Computed values

Compound  Space group  System  Theory  Result
trigonal SnGe4C  P3m1  -  PBEsol  lowest optical phonon at the zone centre (negative if imaginary) 41.34 cm⁻¹
orthorhombic Sr2AgCd  Amm2  on the lattice of Sr2AgZn  PBEsol  lowest optical phonon at the zone centre (negative if imaginary) 69.00 cm⁻¹
trigonal In4NP2Bi  P3m1  -  HSE06  lowest optical phonon at the zone centre (negative if imaginary) 24.36 cm⁻¹
L10 NiFe  P4/mmm  +3.6% shear strain between [001] and [100]  HISS  lowest optical phonon at the zone centre (negative if imaginary) 241.1 cm⁻¹
orthorhombic Cs2PdBr3Cl  Amm2  -  PET-MAD-S 1.6+D3(BJ) (machine-learned potential)  lowest optical phonon at the zone centre (negative if imaginary) 53.01 cm⁻¹
Si7C  I-42m  at 5 GPa  r2SCAN  lowest optical phonon at the zone centre (negative if imaginary) 175.0 cm⁻¹; mean lattice thermal conductivity at 300 K 103.3 W/(m K); lattice thermal conductivity across the c axis at 300 K 108.3 W/(m K); lattice thermal conductivity along the c axis at 300 K 93.48 W/(m K); mean lattice thermal conductivity at 300 K with a single isotope of each element 109.2 W/(m K)
TaPd  P4/mmm  -  PET-OMat-S (machine-learned potential)  lowest optical phonon at the zone centre (negative if imaginary) 130.0 cm⁻¹
tetragonal LiNi2P2  I4/mmm  +1.5% biaxial strain in the (001) plane  PBEsol  lowest optical phonon at the zone centre (negative if imaginary) 150.9 cm⁻¹
rhombohedral Y2Cu3Si  R-3m  -  PBEsol  lowest optical phonon at the zone centre (negative if imaginary) 122.0 cm⁻¹; resistivity from phonons at 300 K (in the basal plane) 50.37 μΩ cm; resistivity from phonons at 300 K (along c) 36.85 μΩ cm; electron-phonon coupling constant λ 0.544; electrons' mean free path at 300 K 3.555 nm
tetragonal Cd5S3Te2  I-4m2  -  PBEsol  lowest optical phonon at the zone centre (negative if imaginary) 27.07 cm⁻¹
Ga2Sb2TeS3Se2  P1  -  PBEsol  lowest optical phonon at the zone centre (negative if imaginary) 37.66 cm⁻¹; mean electronic relative permittivity 9.864; long-wavelength refractive index (mean over directions) 3.141
AlB2-type yttrium disilicide  -  +3.6% uniaxial strain along [1-100], other dimensions held  PBEsol  lowest optical phonon at the zone centre (negative if imaginary) 145.7 cm⁻¹
fluorite-type LuH2  Fm-3m  +1.5% shear strain between [001] and [110]  PBEsol  lowest optical phonon at the zone centre (negative if imaginary) 983.7 cm⁻¹; electron-phonon coupling constant λ 0.264; electrons' mean free path at 300 K 12.00 nm
Pb3CdTe4  Pmmm  +2% biaxial strain in the (001) plane  PET-OMAD-S (machine-learned potential)  lowest optical phonon at the zone centre (negative if imaginary) -46.10 cm⁻¹
orthorhombic InGa3Sb3As  Pmm2  +0.75% uniaxial strain along [100]  PBEsol  lowest optical phonon at the zone centre (negative if imaginary) 38.20 cm⁻¹
orthorhombic BaCaIr2Ge6  Amm2  -  MACE-MPA-0 (machine-learned potential)  lowest optical phonon at the zone centre (negative if imaginary) 74.29 cm⁻¹